{"compound": "aqueous-phase attack of the HF2⁻ ion that cleaves the Si–N bond of Si(NHSiH3)(NH2)2-NHSiH3 (a cluster representing silicon nitride)", "system": "3 further explicit waters, etchant at 1 mol/L, associative path", "method": "ωB97M-V/C-PCM//B3LYP-D4", "remark": "this method missed its lab check", "free energy of the adduct INT4 relative to the isolated reactants at 25 °C [kJ/mol]": 26.7, "ΔG of the fifth intermediate (adduct) vs. separated reactants at 25 °C [kJ/mol]": 26.9, "fourth transition-state free energy with respect to infinitely separated reactants (silicon–nitrogen bond cleavage, 25 °C) [kJ/mol]": 26.1, "ΔGPC relative to isolated reactants (T = 25 °C) [kJ/mol]": -28.2}
{"compound": "the aqueous cleavage of the Si-O bond of SiF3-OSiH3 (a cluster model of SiO2) by H2PO4⁻", "system": "3 further explicit waters, etchant at 1 mol/L, associative path", "method": "ωB97M-V/C-PCM//B3LYP-D4", "remark": "this method missed its lab check", "free energy of the adduct INT4 relative to the isolated reactants at 25 °C [kJ/mol]": -11.1, "Gibbs energy change from the separated reactants to the fifth transition state (Si–O bond rupture) at 25 °C [kJ/mol]": 2.6, "ΔGPC relative to isolated reactants (T = 25 °C) [kJ/mol]": -6.6}
{"compound": "aqueous cleavage of the Si-N bond of Si(SiH3)(NH2)2-NHSiH3 (a cluster model of silicon-rich nitride) by HF with H3O⁺", "system": "3 further explicit waters, etchant at 1 mol/L, its parts already together, associative path", "method": "ωB97M-V/C-PCM//B3LYP-D4", "remark": "this method missed its lab check", "free energy of the adduct INT4 relative to the isolated reactants at 25 °C [kJ/mol]": -121.8, "Gibbs energy change from the separated reactants to the fifth transition state (Si–N bond rupture) at 25 °C [kJ/mol]": -112.4, "ΔGPC relative to isolated reactants (T = 25 °C) [kJ/mol]": -139.9}
{"compound": "hydrolytic Si–N bond scission by H3O⁺ in aqueous acid for silicon oxynitride modeled as the Si(OSiH3)(NH2)2-NHSiH3 cluster", "system": "3 further explicit waters, etchant at 1 mol/L, associative path", "method": "LC-ωPBE-D3(BJ)/SMD//B3LYP-D4", "remark": "this method missed its lab check", "free energy of the adduct INT4 relative to the isolated reactants at 25 °C [kJ/mol]": -36.1, "ΔG‡ of TS5 measured from the separated reactants (3 H transfers, 25 °C) [kJ/mol]": -18.8, "ΔG of the fifth intermediate (adduct) vs. separated reactants at 25 °C [kJ/mol]": -78.7, "ΔG‡ of the Si-N bond-breaking transition state TS6 with respect to the separated reactants at 25 °C [kJ/mol]": -55.2, "ΔGPC relative to isolated reactants (T = 25 °C) [kJ/mol]": -95.8}
{"compound": "aqueous-phase attack of the HF2⁻ ion that cleaves the Si–N bond of Si(NH2)2F-NHSiH3 (a cluster representing silicon nitride)", "system": "1 further explicit water, etchant at 1 mol/L, associative path", "method": "LC-ωPBE-D3(BJ)/SMD//B3LYP-D4", "remark": "this method missed its lab check; with so few waters the separated reactants lie too high, so the etchant seems too reactive", "free energy of the adduct INT4 relative to the isolated reactants at 25 °C [kJ/mol]": 32.4, "ΔG (separated reactants → TS5, H transfer, T = 25 °C) [kJ/mol]": 38.5, "ΔG of the fifth intermediate (adduct) vs. separated reactants at 25 °C [kJ/mol]": 36.3, "ΔGPC relative to isolated reactants (T = 25 °C) [kJ/mol]": -28.8}
{"compound": "HF-assisted Si-O hydrolysis step in aqueous etching of SiO2 (modeled by the Si(OSiH3)F2-OSiH3 cluster)", "system": "3 further explicit waters, etchant at 1 mol/L, associative path", "method": "PBE0-D3(BJ)/SMD//B3LYP-D4", "remark": "this method missed its lab check", "free energy of the adduct INT4 relative to the isolated reactants at 25 °C [kJ/mol]": 59.8, "fourth transition-state free energy with respect to infinitely separated reactants (silicon–oxygen bond cleavage, 25 °C) [kJ/mol]": 61.7, "ΔGPC relative to isolated reactants (T = 25 °C) [kJ/mol]": 35.2}
{"compound": "H2NCH2CH2NH2-assisted aqueous reaction SiF3-NHSiH3 + H2O (Si–N cleavage, silicon nitride cluster model)", "system": "3 further explicit waters, etchant at 1 mol/L, associative path", "method": "r2SCAN-D4/SMD//B3LYP-D4", "remark": "this method missed its lab check", "free energy of the adduct INT4 relative to the isolated reactants at 25 °C [kJ/mol]": -25.3, "ΔGPC relative to isolated reactants (T = 25 °C) [kJ/mol]": -78.5}
{"compound": "H3PO4-mediated Si–O bond scission in aqueous Si(OH)3-OSn(OH)3 (a molecular model of tin silicate)", "system": "3 further explicit waters, etchant at 1 mol/L, associative path", "method": "LC-ωPBE-D3(BJ)/SMD//B3LYP-D4", "remark": "this method missed its lab check; includes the metal's uptake of water; the metal may hold too few waters; forms with a further bridge, which can be much lower, were left out", "free energy of the adduct INT4 relative to the isolated reactants at 25 °C [kJ/mol]": 10.4, "ΔGPC relative to isolated reactants (T = 25 °C) [kJ/mol]": -35.2}
{"compound": "aqueous oxidation of the Si-H bond of Si(NH2)3-H (a cluster model of hydrogen-rich nitride or polysilazane) by H2O2", "system": "3 further explicit waters, etchant at 1 mol/L, multistep oxidation", "method": "ωB97M-V/C-PCM//B3LYP-D4", "remark": "this method missed its lab check", "free energy of the adduct INT4 relative to the isolated reactants at 25 °C [kJ/mol]": -17.2, "ΔGPC relative to isolated reactants (T = 25 °C) [kJ/mol]": -445.5}
{"compound": "the aqueous cleavage of the Si-O bond of SiF3-OSi(OH)3 (a cluster model of SiO2) by HF with H3PO4", "system": "3 further explicit waters, etchant at 1 mol/L, its parts already together, associative path", "method": "PBE0-D3(BJ)/SMD//B3LYP-D4", "remark": "this method missed its lab check", "free energy of the adduct INT4 relative to the isolated reactants at 25 °C [kJ/mol]": 33.6, "Gibbs energy change from the separated reactants to the fifth transition state (Si–O bond rupture) at 25 °C [kJ/mol]": 38.9, "ΔGPC relative to isolated reactants (T = 25 °C) [kJ/mol]": 15.2}
{"compound": "the aqueous cleavage of the Si-O bond of SiF3-OAs(OH)2 (a cluster model of arsenic-doped oxide) by HF", "system": "3 further explicit waters, etchant at 1 mol/L, associative path", "method": "ωB97M-V/SMD//B3LYP-D4", "remark": "this method missed its lab check; a structure keeps a stray imaginary mode", "free energy of the adduct INT4 relative to the isolated reactants at 25 °C [kJ/mol]": 10.2}
{"compound": "the aqueous cleavage of the Si-N bond of SiH(NH2)2-NHSiH3 (a cluster model of hydrogen-rich nitride or polysilazane) by acid hydrolysis with H3O⁺", "system": "3 further explicit waters, etchant at 1 mol/L, associative path", "method": "PBE0-D3(BJ)/SMD//B3LYP-D4", "remark": "this method missed its lab check", "free energy of the adduct INT4 relative to the isolated reactants at 25 °C [kJ/mol]": -35.5, "ΔG‡ of TS5 measured from the separated reactants (3 H transfers, 25 °C) [kJ/mol]": -18.8, "ΔG of the fifth intermediate (adduct) vs. separated reactants at 25 °C [kJ/mol]": -82.9, "ΔG‡ of the Si-N bond-breaking transition state TS6 with respect to the separated reactants at 25 °C [kJ/mol]": -65.3, "ΔGPC relative to isolated reactants (T = 25 °C) [kJ/mol]": -108.4}
{"compound": "splitting of Ge(OH)2F-OSiH3 (model cluster for the oxide of SiGe) at its Ge–O bond by HF together with H3O⁺ in aqueous medium", "system": "3 further explicit waters, etchant at 1 mol/L, its parts already together, associative path", "method": "ωB97M-V/SMD//B3LYP-D4", "remark": "this method missed its lab check", "free energy of the adduct INT4 relative to the isolated reactants at 25 °C [kJ/mol]": 5.1, "ΔG of the fifth intermediate (adduct) vs. separated reactants at 25 °C [kJ/mol]": 16.5, "ΔG‡ of the Ge-O bond-breaking transition state TS6 with respect to the separated reactants at 25 °C [kJ/mol]": 31.6, "ΔGPC relative to isolated reactants (T = 25 °C) [kJ/mol]": 15.6}
{"compound": "the aqueous cleavage of the Si-N bond of Si(NH2)2F-NHSiH3 (a cluster model of silicon nitride) by water", "system": "4 further explicit waters, in pure water, associative path", "method": "ωB97M-V/C-PCM//B3LYP-D4", "remark": "this method missed its lab check", "free energy of the adduct INT4 relative to the isolated reactants at 25 °C [kJ/mol]": 39.9, "ΔG of the fifth intermediate (adduct) vs. separated reactants at 25 °C [kJ/mol]": 25.7, "ΔG‡ of the Si-N bond-breaking transition state TS6 with respect to the separated reactants at 25 °C [kJ/mol]": 33.2, "ΔGPC relative to isolated reactants (T = 25 °C) [kJ/mol]": -54.1}
{"compound": "the aqueous cleavage of the Si-O bond of SiF3-OSiH3 (a cluster model of SiO2) by water (helped by F⁻)", "system": "3 further explicit waters, etchant at 1 mol/L, associative path", "method": "DLPNO-CCSD(T)/CBS//B3LYP-D4 plus ωB97M-V/SMD solvation", "remark": "this method missed its lab check", "free energy of the adduct INT4 relative to the isolated reactants at 25 °C [kJ/mol]": -7.1, "ΔG of the fifth intermediate (adduct) vs. separated reactants at 25 °C [kJ/mol]": 34.4, "ΔG‡ of the Si-O bond-breaking transition state TS6 with respect to the separated reactants at 25 °C [kJ/mol]": 31.9, "ΔGPC relative to isolated reactants (T = 25 °C) [kJ/mol]": 0.4}
{"compound": "HF-mediated Si–N bond cleavage in the Si(NH2)2F-NHSiH3 cluster model of SiN_x in water", "system": "2 further explicit waters, etchant at 1 mol/L, associative path", "method": "LC-ωPBE-D3(BJ)/SMD//B3LYP-D4", "remark": "this method missed its lab check", "free energy of the adduct INT4 relative to the isolated reactants at 25 °C [kJ/mol]": -45.2, "ΔGPC relative to isolated reactants (T = 25 °C) [kJ/mol]": -104.6}
{"compound": "the aqueous cleavage of the Si-O bond of Si(OH)F2-OSiH3 (a cluster model of SiO2) by two HF", "system": "3 further explicit waters, etchant at 1 mol/L, its parts already together, associative path", "method": "r2SCAN-D4/SMD//B3LYP-D4", "remark": "this method missed its lab check", "free energy of the adduct INT4 relative to the isolated reactants at 25 °C [kJ/mol]": -0.6, "ΔG of the fifth intermediate (adduct) vs. separated reactants at 25 °C [kJ/mol]": -15.2, "Gibbs energy of the sixth transition state relative to the separated reactants (Si-O breaks and H transfer, 25 °C) [kJ/mol]": 14.0, "ΔGPC relative to isolated reactants (T = 25 °C) [kJ/mol]": -10.9}
{"compound": "aqueous cleavage of the Si-O bond of Si(OH)3-OAl(OH)3⁻ (a cluster model of a silicate of Al) by HF with H3O⁺", "system": "3 further explicit waters, etchant at 1 mol/L, its parts already together, associative path", "method": "ωB97M-V/C-PCM//B3LYP-D4", "remark": "this method missed its lab check; includes the metal's uptake of water; the metal may hold too few waters; forms with a further bridge, which can be much lower, were left out", "free energy of the adduct INT4 relative to the isolated reactants at 25 °C [kJ/mol]": -37.5, "Gibbs energy change from the separated reactants to the fifth transition state (Si–O bond rupture) at 25 °C [kJ/mol]": -30.5, "ΔGPC relative to isolated reactants (T = 25 °C) [kJ/mol]": -44.8}
{"compound": "cleavage of the Y–O bond by H3PO4 in water for the Y(OH)2(H2O)-OY(OH)2(H2O) cluster model of Y2O3", "system": "3 further explicit waters, etchant at 1 mol/L, a path on which the metal first binds the new group", "method": "ωB97M-V/SMD//B3LYP-D4", "remark": "this method missed its lab check; includes the metal's uptake of water; the metal may hold too few waters; forms with a further bridge, which can be much lower, were left out", "Gibbs energy of the fourth intermediate relative to the separated reactants (with the bond whole and a new group other than water on the metal, 25 °C) [kJ/mol]": -160.8, "Gibbs energy change from the separated reactants to the fifth transition state (Y–O bond rupture) at 25 °C [kJ/mol]": -107.8, "ΔGPC relative to isolated reactants (T = 25 °C) [kJ/mol]": -114.5}
{"compound": "aqueous cleavage of the Si-O bond of Si(OSiH3)F2-OSiH3 (a cluster model of SiO2) by water (helped by NH4⁺)", "system": "3 further explicit waters, etchant at 1 mol/L, associative path", "method": "ωB97M-V/C-PCM//B3LYP-D4", "remark": "this method missed its lab check", "free energy of the adduct INT4 relative to the isolated reactants at 25 °C [kJ/mol]": 58.0, "fourth transition-state free energy with respect to infinitely separated reactants (silicon–oxygen bond cleavage, 25 °C) [kJ/mol]": 58.9, "ΔGPC relative to isolated reactants (T = 25 °C) [kJ/mol]": 42.5}
{"compound": "Si-O bond breaking by H2PO4⁻(aq) in SiO2 modeled as a SiF3-OSi(OH)3 cluster", "system": "3 further explicit waters, etchant at 1 mol/L, associative path", "method": "PBE0-D3(BJ)/SMD//B3LYP-D4", "remark": "this method missed its lab check", "free energy of the adduct INT4 relative to the isolated reactants at 25 °C [kJ/mol]": -1.3, "Gibbs energy change from the separated reactants to the fifth transition state (Si–O bond rupture) at 25 °C [kJ/mol]": 12.9, "ΔGPC relative to isolated reactants (T = 25 °C) [kJ/mol]": -19.4}
{"compound": "cleavage of the Ge–O bond by HCl in water for the GeF3-OGe(OH)3 cluster model of GeO2", "system": "3 further explicit waters, etchant at 1 mol/L, its parts already together, associative path", "method": "ωB97M-V/SMD//B3LYP-D4", "remark": "this method missed its lab check", "free energy of the adduct INT4 relative to the isolated reactants at 25 °C [kJ/mol]": -31.7, "Gibbs energy change from the separated reactants to the fifth transition state (Ge–O bond rupture) at 25 °C [kJ/mol]": -19.0, "ΔGPC relative to isolated reactants (T = 25 °C) [kJ/mol]": -29.2}
{"compound": "the aqueous cleavage of the Si-N bond of Si(NH2)2F-NHSiH3 (a cluster model of silicon nitride) by water (helped by H2PO4⁻)", "system": "3 further explicit waters, etchant at 1 mol/L, associative path", "method": "PBE0-D3(BJ)/SMD//B3LYP-D4", "remark": "this method missed its lab check", "free energy of the adduct INT4 relative to the isolated reactants at 25 °C [kJ/mol]": -35.0, "Gibbs energy of the fifth transition state relative to the separated reactants (Si-O forms, 25 °C) [kJ/mol]": -6.0, "ΔG of the fifth intermediate (adduct) vs. separated reactants at 25 °C [kJ/mol]": -18.0, "free energy of the sixth intermediate, an adduct, with respect to the isolated reactants at 25 °C [kJ/mol]": -40.4, "Gibbs energy of the seventh transition state relative to the separated reactants (H transfer, 25 °C) [kJ/mol]": -36.8, "free energy of the seventh intermediate, an adduct, with respect to the isolated reactants at 25 °C [kJ/mol]": -49.8}